First-principles data

Calculations on a vacancy of O next to a vacancy of O in monoclinic HfO2 (P21/c) (charge -3, spin 1/2, on the O site with 4 Hf at a mean 2.20 Å and the O site with 4 Hf at a mean 2.20 Å, about Ci symmetry, nucleus: Hf with 6 O at 2.07 to 2.28 Å, with the most spin, mean of 2 alike) with r2SCAN on HSE06 geometries (remark: hardly checked against measurements for such a metal; the orbital term is left out, and may be large; the isotropic part lacks core polarization) yield an isotropic hyperfine coupling constant of ¹⁷⁷Hf of -11.1 MHz and an axial part (A∥ − A_iso)/2 of the ¹⁷⁷Hf hyperfine tensor of -2.84 MHz.